DFT results

When CoAgAl (I4mm, tetragonal) is calculated with DFT (PBEsol), the calculated band gap is 0.0 eV.
We ran DFT (PBEsol) on a two-dimensional (2D) nanosheet of Pb3SiC2 (remark: doubtful) and found that its work function is 4.6 eV.
We ran HSE06 hybrid DFT on TaCl4 (C2/m, monoclinic) and found that its calculated band gap is 2.1 eV.
When W substituting for Mo (site 4 of 4) in Mo4SeTe7 (P3m1) (1 in 12) is calculated with rev-vdW-DF2, the substitution energy is 0.6 eV.
When In on the Zr site in cubic SrZrO3 (1 in 8) is calculated with DFT (PBE), the lattice constant a is 4.179 Å, the mean distance from the doped site to its 6 nearest neighbours is 2.131 Å and the change in volume per atom is 0.568 %.
We ran WC on a neutral Zn-site vacancy in a sheet of ZnGeCl6 (32-atom cell) and found that its electron affinity is 7.4 eV.
When a (100)-oriented GdRuPdSi2 surface (I-4m2, tetragonal) (4.1 Å film) is calculated with DFT (PBE), the net moment is 1.4 μB per atom.
We ran PW91+SOC on a (001)-oriented W2Mo surface (Fmmm, orthorhombic) (20.2 Å film) and found that its density of states within about 0.2 eV of the Fermi level is 0.623 states/eV per atom.
We ran DFT (PBE) on a neutral Zr-site vacancy (site 1 of 2) in ordered Hf0.25Zr0.5Ti0.25O2 (Pm, monoclinic) (24-atom cell, from the pure elements) and found that its defect formation energy is 13.7 eV.
We ran DFT (PBE) on a (10-10)-oriented InN surface (12.3 Å film) (remark: doubtful: it includes the strain energy of another functional's geometry) and found that its surface energy is 1.2 J/m².
When a (110)-oriented ordered Hf0.5Zr0.5O2 surface (I41/a, tetragonal) (5.4 Å film) is calculated with DFT (PBE), the electron affinity is 2.4 eV.
We ran PBE+D3(BJ) on a two-dimensional (2D) nanosheet of InTe (P-6m2, hexagonal) (2 layers) and found that its electron affinity is 4.0 eV.